Calculated properties

When Sc$_{6}$ZnSb$_{2}$ (P$\bar{6}$2m) is calculated with HSE (remark: doubtful: it includes the strain energy of another functional's geometry), the formation enthalpy is -0.66 eV/atom.

We ran HSE on Cs$_{2}$PtSSe (Imm2) and found that its formation enthalpy is -1.04 eV/atom.

When Ga$_{5}$Al$_{7}$ (C2/m) is calculated with GGA-PBEsol, the formation enthalpy is 0.02 eV/atom.

When BaSrMg$_{2}$Bi$_{4}$ (I4mm) is calculated with PBEsol+D3(BJ) (remark: doubtful: it includes the strain energy of another functional's geometry), the formation enthalpy is -0.71 eV/atom.

When Sn$_{4}$Te$_{3}$Se (Pm$\bar{3}$m) is calculated with SevenNet-l3i5 (machine-learned potential), the formation enthalpy is -0.31 eV/atom.

When IrRhP$_{4}$ (Pc) is calculated with rSCAN, the formation enthalpy is -0.76 eV/atom.

When Ta$_{4}$GaTe$_{4}$S$_{4}$ (F$\bar{4}$3m) is calculated with GGA-PBEsol, the formation enthalpy is -0.73 eV/atom.

When Tl$_{2}$LiAgIBrCl$_{2}$ (Pmm2) is calculated with vdW-DF-cx, the formation enthalpy is -1.02 eV/atom.

We ran r2SCAN+SOC on SrAuP (P213) (remark: doubtful: it includes the strain energy of another functional's geometry) and found that its formation enthalpy is -0.95 eV/atom.

We ran WC on Ti$_{3}$Ge (Cmcm) (remark: doubtful: it includes the strain energy of another functional's geometry) and found that its formation enthalpy is -0.47 eV/atom.

When BaFeCuGa5 (C2/m) is calculated with HSE (remark: doubtful), the formation enthalpy is -0.24 eV/atom.

We ran PET-MAD-S 1.6 (machine-learned potential) on Ir$_{7}$Rh$_{2}$ (P$\bar{3}$1m) and found that its formation enthalpy is -0.01 eV/atom.

When Mo$_{3}$AsP$_{2}$ (R32) is calculated with r²SCAN, the formation enthalpy is -0.54 eV/atom.

When CrMn2Pt (P4/mmm) is calculated with r²SCAN (remark: doubtful), the formation enthalpy is -0.49 eV/atom.

When Ta3Ti2WRu6 (Imm2) is calculated with PET-OMat-S (machine-learned potential), the formation enthalpy is -0.39 eV/atom.

We ran r2SCAN+rVV10 on D023 MgAg$_{3}$ (remark: doubtful: it includes the strain energy of another functional's geometry) and found that its formation enthalpy is -0.12 eV/atom.

We ran TM on In3Ga2P4Sb (Cm) (remark: doubtful: it includes the strain energy of another functional's geometry) and found that its formation enthalpy is -0.17 eV/atom.

When MgBiO$_{3}$ (R3) is calculated with HSE, the formation enthalpy is -1.58 eV/atom.

When Ba$_{3}$SrCu$_{2}$As$_{2}$O$_{2}$ (Pm) is calculated with r2SCAN+rVV10, the formation enthalpy is -1.61 eV/atom.

When VFeGa (I4mm) is calculated with r2SCAN+rVV10, the formation enthalpy is -0.06 eV/atom.

We ran SevenNet-0 (machine-learned potential) on Zr$_{5}$NiZn$_{4}$ (P4/mmm) and found that its formation enthalpy is -0.28 eV/atom.

We ran r2SCAN+rVV10 on NaLi$_{2}$Sb (Fm$\bar{3}$m) (remark: doubtful: it includes the strain energy of another functional's geometry) and found that its formation enthalpy is -0.70 eV/atom.

We ran GGA-PBEsol on CsAgRuBrCl$_{5}$ (P1) and found that its formation enthalpy is -0.86 eV/atom.

When In2PSb (Cm) is calculated with GGA-PBEsol, the formation enthalpy is -0.11 eV/atom.

We ran r²SCAN on NbMoSi (P$\bar{6}$2m) and found that its formation enthalpy is -0.59 eV/atom.

When AgCu$_{5}$Zn$_{4}$ (P4/mmm) is calculated with GGA-PBEsol, the formation enthalpy is -0.06 eV/atom.

When KNaPdS2 (Cmc21) is calculated with PET-OMat-S (machine-learned potential), the formation enthalpy is -0.88 eV/atom.

We ran r²SCAN on Ru$_{2}$Co$_{5}$Cu$_{5}$ (P3m1) and found that its formation enthalpy is 0.13 eV/atom.

When Nb5Se4 (I4/m) is calculated with MS0 (remark: doubtful: it includes the strain energy of another functional's geometry), the formation enthalpy is -0.71 eV/atom.

When a sheet of In4AlGa3S6Se2 is calculated with PBEsol+D3 (remark: doubtful: it includes the strain energy of another functional's geometry), the formation enthalpy is -0.60 eV/atom.

When MnFeAl (I4mm) is calculated with HSE (remark: doubtful: it includes the strain energy of another functional's geometry), the formation enthalpy is 0.39 eV/atom.

When TiTa$_{2}$Mo$_{6}$ (P$\bar{3}$1m) is calculated with GGA-PBEsol, the formation enthalpy is -0.12 eV/atom.